{"formula": "gas-phase reaction Rh(Me-amd)(cod) → Rh(Me-amd) + cod", "case": "Me-amd: N,N'-dimethylacetamidinato, cod: 1,5-cyclooctadiene", "xc": "r2SCAN-D4//PBE0-D3(BJ)", "remark": "not checked against measurements; a ground state's spin is unsure; the program warned about an electronic state", "bond dissociation enthalpy, ΔH_298 [kJ mol⁻¹]": 402.8}
{"formula": "gas-phase reaction Sr(dmae)2 → Sr(dmae) + dmae", "case": "dmae: 2-dimethylaminoethoxo", "xc": "CCSD(T)//PBE0-D3(BJ)", "remark": "not checked against measurements", "bond dissociation enthalpy, ΔH_298 [kJ mol⁻¹]": 447.4}